DFT results

r²SCAN+rVV10 gives a selenium vacancy near the interface of amorphous Al₂O₃ on monolayer WSe₂ (distance 1.5 Å from interface 2 into the WSe₂ monolayer, site bonded to 3 W atoms) (remark: one site in one model; not converged with the cell's size; the same calculation in HSE06 missed its lab check) a defect effective U parameter centered on charge state -1 of 0.48 eV.

DFT-HSE06 predicts that a near-interface V_Ga at Al₂SiO₅/GaN(0001) (GaN (0001̄) N-face against Al₂SiO₅, interface 2, 1.5 Å into GaN, site bonded to 4 N) (remark: one site in one model; the defect moves or rebonds away from this site; this method missed its lab check) has a defect effective U parameter centered on charge state +1 of 0.44 eV and a defect effective U parameter centered on charge state 0 of -0.84 eV.

DFT-r2SCAN predicts that H_i in the interfacial region of Si₂N₂O on Si(001) (0.5 Å into the Si from interface 1, bonded to 1 Si at charge +1, bonded to 1 Si at charge -1) (remark: one site in one model; includes a wider rearrangement of the stack; not converged with the cell's size; the same calculation in HSE06 missed its lab check) has a defect effective U parameter centered on charge state 0 of -0.36 eV.

DFT-r2SCAN gives oxygen vacancy (V_O) in the vicinity of the HfO₂/GaN(0001) interface (a-HfO₂/GaN(0001̄) N-face, interface 2, 1.9 Å into the a-HfO₂, site bonded to 2 Hf) (remark: one site in one model; a nearby site is lower; a lower state of another sort isn't counted; includes a wider rearrangement of the stack; not converged with the cell's size; a lower structure may be missing; the same calculation in HSE06 missed its lab check) a defect effective U parameter centered on charge state +1 of 0.52 eV.

HISS gives In on Hf's site near the interface of amorphous HfO2 on amorphous InGa3Zn2O8 (1.4 Å into the amorphous HfO2 from interface 2, at a site bonded to 6 O) (remark: one site in one model; involves a charge at which the stack's own anions bond to each other; not converged with the cell's size; the same calculation in HSE06 missed its lab check) a defect effective U parameter centered on charge state 0 of -0.65 eV.

DFT-r2SCAN predicts that extra O atom at an interstitial site near the amorphous Al₂O₃/amorphous In₃GaZn₂O₈ interface (2.5 Å into the amorphous In3GaZn2O8 from interface 2, bonded to 1 Ga + 2 In + 1 Zn at charge +1, bonded to 3 In + 1 Zn at charge -2) (remark: one site in one model; not converged with the cell's size; the same calculation in HSE06 missed its lab check) has a defect effective U parameter centered on charge state -1 of -0.84 eV.

DFT-HSE06 predicts that nitrogen vacancy (V_N) in the vicinity of the Si₃N₄/GaN(11̄00) interface (within a-Si₃N₄, 3.5 Å beyond interface 2, first shell of 3 Si) (remark: one site in one model; the defect moves or rebonds away from this site; this method missed its lab check) has a defect effective U parameter centered on charge state 0 of -0.78 eV.

DFT-HSE06 predicts that a C vacancy near the interface of nitrided SiO2 on the polar faces of 4H-SiC (1.3 Å into the 4H-SiC from interface 1, the Si face, (0001), of 4H-SiC against nitrided SiO2, at a site bonded to 4 Si) (remark: one site in one model; the defect moves or rebonds away from this site; this method missed its lab check) has a defect effective U parameter centered on charge state +1 of 0.28 eV and a defect effective U parameter centered on charge state 0 of 0.91 eV.

DFT-HSE06 predicts that N-doped amorphous Ga-Zn-O (one N_O, Ga:Zn = 2:1) (in place of an O atom that had two Ga neighbors at 1.82 and 1.95 Å and one Zn neighbor at 1.98 Å) (remark: a learned potential made the glass; not checked against measurements, and a related check on crystals missed; a single hole may be bound too weakly; one site in one model) has an effective U parameter (correlation energy) of 0.18 eV.

TASK predicts that N-on-O substitutional defect near the amorphous HfO₂/amorphous In₃GaZn₂O₈ heterointerface (0.5 Å from interface 1 in a-HfO₂, coordinated by 2 Hf, 1 In and 1 Zn) (remark: one site in one model; includes a wider rearrangement of the stack; not converged with the cell's size; the same calculation in HSE06 missed its lab check) has a defect effective U parameter centered on charge state +4 of 0.11 eV, a defect effective U parameter centered on charge state +3 of -0.97 eV, a defect effective U parameter centered on charge state +2 of 1.12 eV and a defect effective U parameter centered on charge state +1 of -0.31 eV.

TASK predicts that V_Ga near the interface of SiO₂ on polar Al₀.₂₅Ga₀.₇₅N surfaces (5.8 Å into the Al₀.₂₅Ga₀.₇₅N from interface 1, the metal face, (0001), of Al₀.₂₅Ga₀.₇₅N against SiO₂, site bonded to 4 N) (remark: one site in one model; the defect moves or rebonds away from this site; includes a wider rearrangement of the stack; not converged with the cell's size; an unsure charge correction; the same calculation in HSE06 missed its lab check) has a defect effective U parameter centered on charge state +3 of 1.47 eV.

HISS gives H_i in the interfacial region of Al₂O₃ on Ge(001) (2.2 Å into the Ge from interface 2, the lower (001) face of Ge against Al2O3, bonded to 1 O at charge +1, bonded to 1 Ge at charge -1) (remark: one site in one model; its depth differs with its charge; the same calculation in HSE06 missed its lab check) a defect effective U parameter centered on charge state 0 of -1.41 eV.

HISS predicts that interstitial O in amorphous Ga-Zn oxide (Ga:Zn = 1:2) (at a site where it rests at charge 0 as a peroxide ion, with O bonded to Zn at 1.96 Å, Ga at 1.98 Å, and O bonded to Ga at 1.89 Å, Zn at 2.08 Å) (remark: a learned potential made the glass; not checked against measurements, and a related check on crystals missed; a single hole may be bound too weakly; one site in one model) has an effective U parameter (correlation energy) of -0.63 eV.

HISS predicts that O interstitial near SiO₂ on both polar faces of GaN (3.0 Å into the GaN from interface 1, the Ga face, (0001), of GaN against SiO2, bonded to 4 Ga at charge +2, bonded to 3 Ga + 1 N at charge 0) (remark: one site in one model; includes a wider rearrangement of the stack; the defect moves or rebonds away from this site; the same calculation in HSE06 missed its lab check) has a defect effective U parameter centered on charge state +1 of 1.01 eV.

r²SCAN+rVV10 predicts that an interstitial H atom close to the interface of amorphous SiO₂ with single-layer MoS₂ (at a depth of 0.4 Å inside the single-layer MoS₂ measured from interface 1, with 1 O bond(s) in the +1 charge state and 1 S bond(s) in the -1 charge state) (remark: one site in one model; includes a wider rearrangement of the stack; its depth differs with its charge; the same calculation in HSE06 missed its lab check) has a defect effective U parameter centered on charge state 0 of 0.04 eV.

TASK gives an N vacancy close to the Si₃N₄/Al₀.₂₅Ga₀.₇₅N interface for the two polar orientations of Al₀.₂₅Ga₀.₇₅N (5.0 Å deep in a-Si₃N₄ beyond interface no. 1 (metal-polar Al₀.₂₅Ga₀.₇₅N(0001)), site bound to 3 Si) (remark: one site in one model; includes a wider rearrangement of the stack; the carrier is trapped on other atoms nearby; the same calculation in HSE06 missed its lab check) a defect effective U parameter centered on charge state +1 of 2.01 eV.

DFT-r2SCAN predicts that a near-interface interstitial O atom in the Al₂O₃-on-Al₀.₂₅Ga₀.₇₅N(0001) stack (4.8 Å into the Al0.25Ga0.75N from interface 1, the Ga face, (0001), of Al0.25Ga0.75N against Al2O3, bonded to 2 Al + 2 Ga at charge +2, bonded to 3 Al at charge -2) (remark: one site in one model; includes a wider rearrangement of the stack; the defect moves or rebonds away from this site; the same calculation in HSE06 missed its lab check) has a defect effective U parameter centered on charge state +1 of -0.46 eV, a defect effective U parameter centered on charge state 0 of 2.40 eV and a defect effective U parameter centered on charge state -1 of -0.75 eV.

DFT-HSE06 gives extra O atom at an interstitial site near the amorphous HfO₂/amorphous In₂O₃ interface (6.8 Å from interface 1 in a-In₂O₃, coordinated by 1 In and 2 O in the +2 charge state and by 4 In in the -2 charge state) (remark: one site in one model; includes a wider rearrangement of the stack; the defect moves or rebonds away from this site; not converged with the cell's size; its depth differs with its charge; this method missed its lab check) a defect effective U parameter centered on charge state 0 of 1.78 eV and a defect effective U parameter centered on charge state -1 of -1.50 eV.

TASK predicts that extra O atom at an interstitial site near the amorphous HfO₂/amorphous InGaZn₄O₇ interface (position 0.3 Å into a-HfO₂ from interface 2, 1 O nearest neighbours at charge +2, 1 Hf + 1 In + 1 Zn nearest neighbours at charge -2) (remark: one site in one model; includes a wider rearrangement of the stack; the defect moves or rebonds away from this site; not converged with the cell's size; the same calculation in HSE06 missed its lab check) has a defect effective U parameter centered on charge state -1 of -0.40 eV.

TASK gives interstitial O near the interfaces of the ZrO₂/SiO₂/Si(001) structure (in a-SiO₂ at a distance of 0.9 Å from interface 1, where the upper Si(001) surface meets SiO₂, attached to 2 Si when q = +1 and 2 Si when q = -2) (remark: one site in one model; its rebonding leaves an atom further out short of a bond; the defect moves or rebonds away from this site; not converged with the cell's size; its depth differs with its charge; the same calculation in HSE06 missed its lab check) a defect effective U parameter centered on charge state -1 of -2.18 eV.

DFT-HSE06 predicts that an As vacancy near the interface of Al2O3 on Ga-terminated GaAs(001) (4.7 Å into the GaAs from interface 1, the upper cation-terminated (001) face of GaAs against Al2O3, at a site bonded to 4 Ga) (remark: one site in one model; a nearby site is lower; a lower state of another sort isn't counted; this method missed its lab check) has a defect effective U parameter centered on charge state +2 of -0.34 eV.

DFT-HSE06 predicts that oxygen vacancy (V_O) in the vicinity of the HfO₂/GaAs(110) interface (0.8 Å into the amorphous HfO2 from interface 1, the upper (110) face of GaAs against HfO2, at a site bonded to 1 Ga + 2 Hf) (remark: one site in one model; not converged with the cell's size; this method missed its lab check) has a defect effective U parameter centered on charge state 0 of 1.43 eV and a defect effective U parameter centered on charge state -1 of -0.11 eV.

HISS gives V_Si near the interface of SiO₂ on strain-relaxed Si₀.₅Ge₀.₅(001) (in the Si₀.₅Ge₀.₅, 3.3 Å away from interface 2, site bonded to 2 germanium and 2 silicon atoms) (remark: one site in one model; a nearby site is lower; a lower state of another sort isn't counted; includes a wider rearrangement of the stack; the same calculation in HSE06 missed its lab check) a defect effective U parameter centered on charge state 0 of 0.64 eV and a defect effective U parameter centered on charge state -1 of 0.55 eV.

TASK gives Mg on Ga's site near the interface of amorphous Al2O3 on amorphous InGaZnO4 (0.2 Å into the amorphous InGaZnO4 from interface 2, at a site bonded to 5 O) (remark: one site in one model; involves a charge at which the stack's own anions bond to each other; the same calculation in HSE06 missed its lab check) a defect effective U parameter centered on charge state 0 of -0.04 eV.